Task: estimate the r2SCAN meta-GGA result for tetragonal intermetallic Ta₃Mo₄Cr [P4/mmm, #123].
Answer: spectral width of the hyperbolic regime 0.00 eV and average interband ε₂ between 800 and 2500 nm 36

Task: estimate the r2SCAN meta-GGA result for tetragonal HfNbN (hafnium niobium nitride) [P4/nmm, #129].
Answer: spectral width of the hyperbolic regime 0.00 eV and average interband ε₂ between 800 and 2500 nm 42

Task: estimate the r2SCAN meta-GGA result for tetragonal intermetallic V₄MoAl [P4/mmm, #123].
Answer: spectral width of the hyperbolic regime 0.00 eV and average interband ε₂ between 800 and 2500 nm 48

Q: What does r2SCAN meta-GGA give for Sr3MgAl8 [R3m]?
A: The spectral width of the hyperbolic regime is 0.00 eV and the average interband ε₂ between 800 and 2500 nm is 42.

Task: estimate the r2SCAN meta-GGA result for Ca2Ag5Zn2Al [P4/mbm].
Answer: spectral width of the hyperbolic regime 0.00 eV and average interband ε₂ between 800 and 2500 nm 46

Q: What does r2SCAN meta-GGA give for tetragonal La₂Ir₃GaGe₄ (lanthanum iridium gallium germanide) [P-4m2, #115]?
A: The spectral width of the hyperbolic regime is 0.00 eV and the average interband ε₂ between 800 and 2500 nm is 34.

Task: estimate the r2SCAN meta-GGA result for orthorhombic intermetallic ScZnAl [Immm, #71].
Answer: spectral width of the hyperbolic regime 0.00 eV and average interband ε₂ between 800 and 2500 nm 22

Task: estimate the r2SCAN meta-GGA result for Ca3Pd2Zn7 [R-3m].
Answer: spectral width of the hyperbolic regime 0.00 eV and average interband ε₂ between 800 and 2500 nm 55

Q: What does r2SCAN+rVV10 give for IrIn6Sb2 [P-62m]?
A: The spectral width of the hyperbolic regime is 0.00 eV and the average interband ε₂ between 800 and 2500 nm is 58.

Q: What does r2SCAN meta-GGA give for tetragonal intermetallic ZrAg₂Au [I-4m2, #119]?
A: The spectral width of the hyperbolic regime is 0.00 eV and the average interband ε₂ between 800 and 2500 nm is 36.

Q: What does r2SCAN meta-GGA give for tetragonal CaZn₆Ge₂ (calcium zinc germanide) [P4/mmm, #123]?
A: The spectral width of the hyperbolic regime is 0.00 eV and the average interband ε₂ between 800 and 2500 nm is 31.

Task: estimate the r2SCAN meta-GGA result for hexagonal intermetallic Sc₃Pt₂AuIn₃ [P-62m, #189].
Answer: spectral width of the hyperbolic regime 0.20 eV and average interband ε₂ between 800 and 2500 nm 20

Q: What does r2SCAN meta-GGA give for orthorhombic MgPtGe₂ (magnesium platinum germanide) [Cmcm, #63]?
A: The spectral width of the hyperbolic regime is 0.00 eV and the average interband ε₂ between 800 and 2500 nm is 38.

Q: What does r2SCAN meta-GGA give for orthorhombic intermetallic Sc₆NiRh₅ [Immm, #71]?
A: The spectral width of the hyperbolic regime is 0.00 eV and the average interband ε₂ between 800 and 2500 nm is 31.

Task: estimate the r2SCAN meta-GGA result for NiAuSn2 [P-3m1].
Answer: spectral width of the hyperbolic regime 0.00 eV and average interband ε₂ between 800 and 2500 nm 34

Task: estimate the r2SCAN meta-GGA result for Y6SiSe2S3 [C2/m].
Answer: spectral width of the hyperbolic regime 0.00 eV and average interband ε₂ between 800 and 2500 nm 15